First-principles data

HSE gives oxygen vacancy (V_O) close to the interface between amorphous Al₂O₃ and amorphous InGa₃Zn₂O₈ (0.4 Å into the amorphous Al2O3 from interface 2, total charge +2, reaction: H in the O vacancy + H on a nearby anion → the vacancy + H2) (remark: one path at one site in one model; the H2 is bound to the site; an end point may not be fully relaxed; the end is hardly a minimum; more than one step, with one saddle converged; not checked against measurements) a reverse reaction barrier of 0.00 eV.
r2SCAN+rVV10 gives Si dangling bond with two Si and one O back bonds near the Si(001)/SiO₂ interface (1.2 Å into the Si from interface 1, total charge 0, reaction: Si• + H2O → Si-OH + H) (remark: one path at one site in one model; the released atom ends up bonded, not free; an end point may not be fully relaxed; more than one step, with one saddle converged; not checked against measurements) a reverse reaction barrier of 1.27 eV.
HISS predicts that an O vacancy near the interface of amorphous Al2O3 on bixbyite In2O3(001) (0.1 Å into the amorphous Al2O3 from interface 1, total charge +2, reaction: H in the O vacancy + H on a nearby anion → the vacancy + H2) (remark: one path at one site in one model; an end point may not be fully relaxed; may include a change elsewhere in the stack; more than one step, with one saddle converged; the path dips below its end; not checked against measurements) has a reverse reaction barrier of 0.55 eV.
HSE06-D3(BJ)//r2SCAN+rVV10 with a CCSD(T) cluster correction predicts that the reaction Ge2H6(g) → GeH3* + GeH3* (dissociative adsorption) at two bonded surface atoms (bare Si and bare Si) on H-terminated Si(110) except at the reaction site (A = 1.25 nm² per surface cell) (remark: r2SCAN+rVV10 missed its lab check on barriers; other bonds change too; the product isn't quite the equation's) has an activation energy of the reverse reaction of 1.32 eV.
ωB97M-V//r2SCAN+rVV10 with a CCSD(T) cluster correction predicts that the etch step (*O)2Si(OH)2 + HI(g) → (*O)2SiI(OH) + H2O(g) (HI replacing OH) on α-quartz SiO2(0001) with 9.7 geminal silanols per nm² (1.44 nm² cell) (remark: r2SCAN+rVV10 missed its lab check on barriers; a higher saddle may lie on the way; the saddle covers only a later part of the step; the saddle covers only part of the step) has a transition-state energy relative to the adsorbed products of 0.74 eV.
r2SCAN+rVV10 predicts that the etch step *Ga + *NH2 + HF(g) → *Ga-F + NH3(g) (HF turning NH2 into NH3) on GaN(0001) with 75% of the surface Ga atoms terminated by NH₂ and 25% by NH₃ (surface area of 1.05 nm² per cell) (remark: not checked against measurements; a barrierless path may exist; a higher saddle may lie on the way; the polar slab has an unscreened field; the saddle covers only a later part of the step; the saddle covers only part of the step) has a transition-state energy relative to the adsorbed products of 0.37 eV.
HSE06-D3(BJ)//r2SCAN+rVV10 predicts that the etch step CCl4(g) → CCl3 (near the surface, with no covalent bond to it) + Cl (on 1 Al), where the CCl3 is held as a cation (CCl4 breaking its C-Cl bond) on Al₂O₃(0001) (α phase, bare surface) (surface area of 1.37 nm² per cell) (remark: not checked against measurements; the product is barely a minimum) has an activation energy of the reverse reaction of 0.02 eV.
r²SCAN gives a N3≡Ga• dangling bond near the SiO₂/Al₀.₂₅Ga₀.₇₅N polar-face interfaces (0.6 Å into the Al0.25Ga0.75N from interface 1, the metal face, (0001), of Al0.25Ga0.75N against SiO2, total charge +1, reaction: Ga-H + H on an anion → bare Ga + H2) (remark: one path at one site in one model; not checked against measurements) a reverse reaction barrier of 0.07 eV.
RPBE//r2SCAN+rVV10 gives the reaction In(CH3)3(g) → In(CH3)2* + CH3* (dissociative adsorption) at two atoms of one trimer (bare As and bare As) on clean (111)B surface of GaAs with 2×2 reconstruction (A = 1.66 nm² per surface cell) (remark: r2SCAN+rVV10 missed its lab check on barriers; other bonds change too) an activation energy of the reverse reaction of 0.59 eV.
HSE06-D3(BJ)//r2SCAN+rVV10 predicts that the reaction BH3(g) → BH2* + H* (dissociative adsorption; BH2 goes to the Ge atom and H to the Si atom) at the two atoms of one dimer (bare Si and bare Ge) on unpassivated, adsorbate-free Si(001) surface, 2×1 (A = 2.36 nm² per surface cell) (remark: r2SCAN+rVV10 missed its lab check on barriers; other bonds change too) has an activation energy of the reverse reaction of 0.20 eV.
rev-vdW-DF2//r2SCAN+rVV10 gives the reaction CH3* + H* → CH4(g) (recombinative desorption) at two neighbouring atoms of a step's edge (Si-CH3 and Si-H) on otherwise H-terminated 4H-SiC(0001̄) with bilayer steps (A = 2.62 nm² per surface cell) (remark: r2SCAN+rVV10 missed its lab check on barriers; a spin crossing wasn't calculated; a state with two lone dangling bonds may have a lower, spin-polarized form; a structure isn't fully relaxed; its electronic state is in doubt) an energy barrier of the reverse surface reaction, from adsorbed products of 0.71 eV.
LC-ωPBE gives Si dangling bond with two Si and one O back bonds near the Si(001)/HfO₂ interface (0.6 Å into the Si from interface 2, the lower (001) face of Si against HfO2, total charge 0, reaction: Si• + NH3 → Si-NH2 + H) (remark: one path at one site in one model; the bonds that change differ from those named; the released atom ends up bonded, not free; not checked against measurements) a reverse reaction barrier of 0.70 eV.
r²SCAN predicts that a trivalent silicon defect (neighbors: 2 Ge + 1 O) near the interface of Si-lattice-matched strained Si₀.₇₅Ge₀.₂₅(001) with a HfO₂-on-SiO₂ dielectric (0.4 Å into the Si0.75Ge0.25 from interface 4, the lower (001) face of Si0.75Ge0.25 against SiO2, total charge 0, reaction: Si-H + HF → Si-F + H2) (remark: one path at one site in one model; the products have a lower arrangement; not checked against measurements) has a reverse reaction barrier of 2.46 eV and a reaction energy of -0.53 eV.
HISS gives a Ge dangling bond (backed by two Si and one Ge) near the interface of SiO2 on relaxed Si0.5Ge0.5(001) (0.9 Å into the Si0.5Ge0.5 from interface 1, total charge +1, reaction: Ge-H + H on an anion → bare Ge + H2) (remark: one path at one site in one model; the same calculation in HSE06 missed its lab check) a reverse reaction barrier of 0.62 eV.
r2SCAN+rVV10 gives the reaction P (second layer) + Si (top layer) → P (top layer) + Si (second layer) (direct exchange between the top two layers; the two bonded atoms swap places directly, with no adatom or vacancy to help) on unpassivated, adsorbate-free Si(001) surface, 2×1 (A = 2.36 nm² per surface cell) (remark: not checked against measurements; a bare dimer is flat rather than buckled in some state; a structure isn't fully relaxed; its electronic state is in doubt) an activation energy of the reverse reaction of 2.09 eV.
RPBE predicts that a Si dangling bond (backed by two N and one O) near the interface of Si2N2O on Si(001) (3.5 Å into the amorphous Si2N2O from interface 1, total charge 0, reaction: Si• + HCl → Si-Cl + H) (remark: one path at one site in one model; an end point may not be fully relaxed; more than one step, with one saddle converged; the products have a lower arrangement; not checked against measurements) has a reverse reaction barrier of 0.16 eV.
rev-vdW-DF2//r2SCAN+rVV10 gives the etch step O2(g) → O (on 1 Ir) + O (on 3 Ir) (O2 breaking its O-O bond) on clean Ir(111) surface (surface area of 1.02 nm² per cell) (remark: not checked against measurements; its electronic state is in doubt) an activation energy of the reverse reaction of 1.19 eV.
HISS predicts that an O vacancy near the interface of SiO2 on the polar faces of GaN (0.7 Å into the amorphous SiO2 from interface 1, the Ga face, (0001), of GaN against SiO2, total charge +2, reaction: H in the O vacancy + H on a nearby anion → the vacancy + H2) (remark: one path at one site in one model; not checked against measurements) has a reverse reaction barrier of 1.08 eV.
r²SCAN predicts that a regular Zn–O bond near the a-SiO₂/a-InGaZnO₄ interface (model 2) (0.1 Å into the amorphous SiO2 from interface 1, total charge 0, reaction: Zn-O + H2O → Zn-OH + H-O) (remark: one path at one site in one model; not checked against measurements) has a reverse reaction barrier of 0.66 eV.
HSE06-D3(BJ)//r2SCAN+rVV10 with a CCSD(T) cluster correction gives the etch step (*N)2(*NH)SiBr + HF(g) → (*N)2SiBrF···*NH2 (HF adding across the Si-N back bond (to *NH)) on (0001)-oriented β-Si₃N₄ covered by NH₂ and NH species at respective areal densities of 6.0 and 6.0 per nm² (simulation cell of 1.50 nm²) (remark: r2SCAN+rVV10 missed its lab check on barriers; a higher saddle may lie on the way; other bonds change too; the product isn't quite the equation's) a reverse barrier height of 1.81 eV.
RPBE//r2SCAN+rVV10 gives the reaction SiH3CH3(g) → SiH2CH3* + H* (dissociative adsorption; SiH2CH3 goes to the Ga atom and H to the Ge atom) at the two atoms of one dimer (bare Ge and bare Ga) on clean Ge(001)-2×1 (2.56 nm² cell) (remark: r2SCAN+rVV10 missed its lab check on barriers; one fragment hasn't reached its own site; other bonds change too) an activation energy of the reverse reaction of 0.31 eV.
HSE06-D3(BJ)//r2SCAN+rVV10 predicts that the etch step (*Ge)(*GeH)2GeH + H2O(g) → (*GeH)2GeH(OH) + *GeH (H2O breaking the Ge-Ge back bond) on H-terminated Ge(110) (one H per surface Ge atom) (simulation cell of 1.36 nm²) (remark: r2SCAN+rVV10 missed its lab check on barriers; a higher saddle may lie on the way; the saddle covers only a later part of the step; the saddle covers only part of the step) has a reverse barrier height of 0.71 eV.
RPBE predicts that a C DB backed by three Si atoms near the 4H-SiC(0001)/Al₂O₃ interface (0.9 Å into the 4H-SiC from interface 2, the C face, (000-1), of 4H-SiC against Al2O3, total charge 0, reaction: C• + H2 → C-H + H) (remark: one path at one site in one model; the released atom ends up bonded, not free; the products have a lower arrangement; no saddle lies above both ends; the same calculation in HSE06 missed its lab check) has a reverse reaction barrier of 0.33 eV.
HSE predicts that an N dangling bond (backed by two Si) near the interface of nitrided SiO2 on Si0.75Ge0.25(110) strained to Si (0.3 Å into the amorphous SiO2 from interface 2, total charge 0, reaction: N-H → bare N + H in a nearby bond) (remark: one path at one site in one model; the atom ends bonded to another, not bare; the bonds that change differ from those named; not checked against measurements) has a reverse reaction barrier of 2.46 eV and a reaction energy of 0.73 eV.
RPBE//r2SCAN+rVV10 gives the etch step *Ti + *OH + HCl(g) + H2O(g) → *Ti-Cl + H2O(g) + H2O(g) (HCl turning OH into H2O, with H2O as the proton's relay) on hydroxylated anatase TiO2(001), with 4.7 terminal OH per nm² (1.28 nm² cell) (remark: not checked against measurements; a barrierless path may exist; a higher saddle may lie on the way; the saddle covers only a later part of the step; the saddle covers only part of the step) a transition-state energy relative to the adsorbed products of 0.34 eV.
HISS predicts that a Ga dangling bond (two As and one O neighbours) near the interface of Al₂O₃ on Ga-terminated GaAs(001) (0.8 Å into the GaAs from interface 1, the upper cation-terminated (001) face of GaAs against Al2O3, total charge 0, reaction: Ga• + H2O → Ga-OH + H) (remark: one path at one site in one model; the released atom ends up bonded, not free; an end point may not be fully relaxed; more than one step, with one saddle converged; the products have a lower arrangement; not checked against measurements) has a reverse reaction barrier of 0.39 eV.
HISS predicts that a N3≡Si• dangling bond near the Si₃N₄/Al₀.₂₅Ga₀.₇₅N polar-face interfaces (5.1 Å into the amorphous Si3N4 from interface 2, the N face, (000-1), of Al0.25Ga0.75N against Si3N4, total charge +1, reaction: Si-H + H on an anion → bare Si + H2) (remark: one path at one site in one model; the H2 is bound to the site; not checked against measurements) has a reverse reaction barrier of 0.66 eV.
r2SCAN+rVV10 gives the reaction O-H* + HfCl4 → O-HfCl3* + HCl (first ligand exchange) on bixbyite In₂O₃(111) ALD starting surface with 3.4 bridging hydroxyls (OH) per nm² (A = 1.78 nm² per surface cell) (remark: this method missed its lab check on barriers; other bonds change too; the saddle may be that of another motion) an energy barrier of the reverse surface reaction, from adsorbed products of 0.07 eV and an overall barrier height, largest energy difference between any state and a later, higher one, counting desorption of 1.73 eV.
r²SCAN gives oxygen vacancy (V_O) close to the interface between amorphous HfO₂ and amorphous InGaZn₄O₇ (6.6 Å into the amorphous InGaZn4O7 from interface 2, total charge +1, reaction: H in the O vacancy → the vacancy + H on a nearby anion) (remark: one path at one site in one model; an end point may not be fully relaxed; the products have a lower arrangement; not checked against measurements) a reverse reaction barrier of 0.91 eV.
RPBE predicts that an O vacancy near the interface of amorphous La2O3 on amorphous SiO2 (1.8 Å into the amorphous La2O3 from interface 1, total charge 0, reaction: the O vacancy + H2 → 2 H on its cations) (remark: one path at one site in one model; the products have a lower arrangement; a lower spin state wasn't relaxed; not checked against measurements) has a reverse reaction barrier of 2.41 eV and a reaction energy of -2.15 eV.
HSE06-D3(BJ)//r2SCAN+rVV10 predicts that the ligand transfer Cl* + CH3COOH → CH3COO* + HCl, which hands CH3COO to a top Hf atom (originally bonded to 4 O and 3 Cl) on Cl-covered monoclinic HfO₂(1̄11), 9.2 Cl atoms/nm² (surface area of 1.31 nm² per cell) (remark: r2SCAN+rVV10 missed its lab check on barriers; a far lower form of the product probably exists; includes the strain of a crowded layer) has a transition-state energy relative to the adsorbed products of 0.87 eV.
HISS predicts that regular network Si-O bond near the interface of a-SiO₂ with an a-HfO₂ overlayer (1.3 Å into the amorphous SiO2 from interface 1, total charge 0, reaction: Si-O + HF → Si-F + H-O) (remark: one path at one site in one model; an end point may not be fully relaxed; more than one step, with one saddle converged; not checked against measurements) has a reverse reaction barrier of 0.16 eV.